Computed values

Formula  Symmetry  Method  Heat of formation [eV/atom]
Cu₂Cr₃F₂₁  #2  r2SCAN+U+rVV10  -2.08
SrCuIn₅  #11  r2SCAN  -0.27
Fe₄Ni₂Pt  #12  r2SCAN  -0.09
Ag₂AlSn₃Ge₃  #164  r2SCAN  0.05
MnGeSi₂N₅  #14  r2SCAN  -0.81
NiFeHfO5  Pbca  r2SCAN+U  -2.24
Ga₂RuO₆  #14  r2SCAN  -1.49
CuNiFeS₄  #12  r2SCAN+rVV10  -0.41